Computed values

gaseous MnCp(CO)2(N2)⁺, doublet, cation of: dicarbonyl(cyclopentadienyl)(dinitrogen)manganese by ωB97X-D3(BJ) -> net Hirshfeld charge on the Mn atom 0.15 e, Hirshfeld partial charge on the cyclopentadienyl (Cp) ligand 0.37 e, Hirshfeld fragment charge of each CO ligand 0.14 e, Hirshfeld charge on the dinitrogen ligand 0.19 e, Hirshfeld spin population on the Mn atom 0.95, Hirshfeld spin population on the Cp ligand 0.00